{"compound": "monoclinic ordered Hg0.6Zn0.2Cd0.2Se0.2Te0.8", "space_group": "Cm, no. 8", "method": "DFT (PBE)", "mixing enthalpy with respect to Cm Hg3Zn2SeTe4 and Cm Hg3Cd2SeTe4 [meV per atom]": -2.492}